Calculated properties

[DFT (r2SCAN)] monoclinic chromium iron phosphide (CrFe3P4) [#6]: chromium 3d occupation number per atom = 5.4, occupied Cr 3d band center relative to the Fermi level = -2.69 eV, iron 3d occupation number per atom = 7.0, occupied Fe 3d band center relative to the Fermi level = -2.64 eV, phosphorus 3p occupation number per atom = 3.5, occupied P 3p band center relative to the Fermi level = -5.18 eV